Simulation summary

When Au₂Sn in #139 is calculated with DFT (r2SCAN), the average volume of gold atoms by Bader partitioning is 21.1 Å³ and the average volume of tin atoms by Bader partitioning is 18.1 Å³. When NiAuSn₂ in #59 is calculated with DFT (r2SCAN), the average volume of nickel atoms by Bader partitioning is 13.8 Å³, the average volume of gold atoms by Bader partitioning is 25.0 Å³ and the average volume of tin atoms by Bader partitioning is 20.7 Å³. When C₁₄H₁₀Cl₃NO₄ in #5 is calculated with r2SCAN+rVV10, the average volume of carbon atoms by Bader partitioning is 9.4 Å³, the average volume of hydrogen atoms by Bader partitioning is 4.9 Å³, the average volume of oxygen atoms by Bader partitioning is 16.2 Å³, the average volume of nitrogen atoms by Bader partitioning is 12.2 Å³ and the average volume of chlorine atoms by Bader partitioning is 30.6 Å³. When C₆H₈Ag₂N₄O₆S in #2 is calculated with r2SCAN+rVV10, the average volume of silver atoms by Bader partitioning is 19.5 Å³, the average volume of carbon atoms by Bader partitioning is 8.8 Å³, the average volume of oxygen atoms by Bader partitioning is 16.8 Å³, the average volume of nitrogen atoms by Bader partitioning is 11.6 Å³, the average volume of hydrogen atoms by Bader partitioning is 3.5 Å³ and the average volume of sulfur atoms by Bader partitioning is 3.6 Å³. When K₂MgS₂ in #72 is calculated with r2SCAN+rVV10, the average volume of potassium atoms by Bader partitioning is 22.6 Å³, the average volume of magnesium atoms by Bader partitioning is 6.0 Å³ and the average volume of sulfur atoms by Bader partitioning is 42.2 Å³. We ran r2SCAN+U on Mn₂(AsO₄)(OH) in #58 and found that its average volume of manganese atoms by Bader partitioning is 10.9 Å³, its average volume of hydrogen atoms by Bader partitioning is 3.0 Å³, its average volume of arsenic atoms by Bader partitioning is 7.8 Å³ and its average volume of oxygen atoms by Bader partitioning is 15.8 Å³. When Pd₂Cu₂Au₇ in #71 is calculated with DFT (r2SCAN), the average volume of palladium atoms by Bader partitioning is 15.1 Å³, the average volume of copper atoms by Bader partitioning is 11.1 Å³ and the average volume of gold atoms by Bader partitioning is 18.7 Å³. We ran r2SCAN+rVV10 on SbI₃Br₂Cl₆ in #2 and found that its average volume of antimony atoms by Bader partitioning is 12.3 Å³, its average volume of iodine atoms by Bader partitioning is 38.4 Å³, its average volume of bromine atoms by Bader partitioning is 34.5 Å³ and its average volume of chlorine atoms by Bader partitioning is 31.0 Å³. We ran r2SCAN+U on Li₂MnSnCl₆ in #146 and found that its average volume of lithium atoms by Bader partitioning is 3.8 Å³, its average volume of manganese atoms by Bader partitioning is 11.7 Å³, its average volume of tin atoms by Bader partitioning is 22.4 Å³ and its average volume of chlorine atoms by Bader partitioning is 30.7 Å³. When Ag5Cu3F12 in P-62m is calculated with r2SCAN+U, the average volume of silver atoms by Bader partitioning is 16.8 Å³, the average volume of copper atoms by Bader partitioning is 8.9 Å³ and the average volume of fluorine atoms by Bader partitioning is 12.2 Å³. When ordered Ta₇W₀.₅Mo₀.₅ in #123 is calculated with DFT (r2SCAN), the average volume of tantalum atoms by Bader partitioning is 17.5 Å³, the average volume of tungsten atoms by Bader partitioning is 20.3 Å³ and the average volume of molybdenum atoms by Bader partitioning is 18.5 Å³. When Cs₄Au₂HBr in #10 is calculated with r2SCAN+rVV10, the average volume of cesium atoms by Bader partitioning is 41.5 Å³, the average volume of gold atoms by Bader partitioning is 50.7 Å³, the average volume of hydrogen atoms by Bader partitioning is 25.9 Å³ and the average volume of bromine atoms by Bader partitioning is 45.9 Å³. When AgAuBr4 in C2/c is calculated with r2SCAN+rVV10, the average volume of silver atoms by Bader partitioning is 20.5 Å³, the average volume of gold atoms by Bader partitioning is 20.8 Å³ and the average volume of bromine atoms by Bader partitioning is 31.2 Å³. We ran DFT (r2SCAN) on Pd5Ag2Au2 in P-1 and found that its average volume of palladium atoms by Bader partitioning is 15.6 Å³, its average volume of silver atoms by Bader partitioning is 15.0 Å³ and its average volume of gold atoms by Bader partitioning is 17.7 Å³. We ran r2SCAN+U on AgMnPdO₄ in #74 and found that its average volume of silver atoms by Bader partitioning is 18.7 Å³, its average volume of manganese atoms by Bader partitioning is 8.5 Å³, its average volume of palladium atoms by Bader partitioning is 11.6 Å³ and its average volume of oxygen atoms by Bader partitioning is 11.5 Å³. When C11H16BrClNOPt in P-1 is calculated with r2SCAN+rVV10, the average volume of chlorine atoms by Bader partitioning is 30.5 Å³. We ran DFT (r2SCAN) on ScPd₂AuZn₂ in #164 and found that its average volume of scandium atoms by Bader partitioning is 9.9 Å³, its average volume of palladium atoms by Bader partitioning is 19.1 Å³, its average volume of gold atoms by Bader partitioning is 21.2 Å³ and its average volume of zinc atoms by Bader partitioning is 12.5 Å³. When BaPt2AlSn in P21/m is calculated with DFT (r2SCAN), the average volume of barium atoms by Bader partitioning is 25.0 Å³, the average volume of platinum atoms by Bader partitioning is 29.5 Å³, the average volume of aluminum atoms by Bader partitioning is 9.4 Å³ and the average volume of tin atoms by Bader partitioning is 21.2 Å³. When RbGeTaS₅ in #2 is calculated with r2SCAN+rVV10, the average volume of rubidium atoms by Bader partitioning is 28.1 Å³, the average volume of germanium atoms by Bader partitioning is 12.4 Å³, the average volume of tantalum atoms by Bader partitioning is 12.1 Å³ and the average volume of sulfur atoms by Bader partitioning is 29.1 Å³. We ran r2SCAN+rVV10 on BaGeSe₃ in #64 and found that its average volume of barium atoms by Bader partitioning is 27.9 Å³, its average volume of germanium atoms by Bader partitioning is 15.7 Å³ and its average volume of selenium atoms by Bader partitioning is 33.6 Å³. We ran DFT (r2SCAN) on Sc₂Pd in #227 and found that its average volume of scandium atoms by Bader partitioning is 13.8 Å³ and its average volume of palladium atoms by Bader partitioning is 29.9 Å³. We ran r2SCAN+U on Na₃Ag₃CuF₈ in #12 and found that its average volume of sodium atoms by Bader partitioning is 7.8 Å³, its average volume of silver atoms by Bader partitioning is 19.4 Å³, its average volume of copper atoms by Bader partitioning is 8.8 Å³ and its average volume of fluorine atoms by Bader partitioning is 14.4 Å³. When Ca3La2YTe6 in C2/m is calculated with r2SCAN+rVV10, the average volume of calcium atoms by Bader partitioning is 14.7 Å³, the average volume of lanthanum atoms by Bader partitioning is 24.8 Å³, the average volume of yttrium atoms by Bader partitioning is 17.7 Å³ and the average volume of tellurium atoms by Bader partitioning is 45.1 Å³. We ran r2SCAN+rVV10 on KMg2Cd2As3 in R-3m and found that its average volume of potassium atoms by Bader partitioning is 21.3 Å³, its average volume of magnesium atoms by Bader partitioning is 7.3 Å³, its average volume of cadmium atoms by Bader partitioning is 24.0 Å³ and its average volume of arsenic atoms by Bader partitioning is 39.3 Å³.